LAK + Landauer transport predicts that Si at the (11-23)[1-100] symmetric tilt boundary in hexagonal close-packed Ru (substituting for Ru, 3.63 solute atoms per nm²) (remark: the same calculation in r2SCAN missed its lab check on pure metals' clean boundaries; the solute changed the boundary's structure; may not be converged) has a ΔRA relative to the clean boundary of 0.168 fΩ m², a specific resistance (resistance × area) of 0.825 fΩ m², an average reflection probability R of 59.0 % and a G/A (Landauer) of 0.7154 ×10¹⁵ S/m².